[GAM] Ni₂Rh₄WTa (Amm2): density of states within about 0.4 eV of the Fermi level = 0.668 states/eV per atom
[AM05] Ca₂Si₃O₈ (C2/m), +0.5% biaxial strain in the (001) plane: calculated band gap = 4.39 eV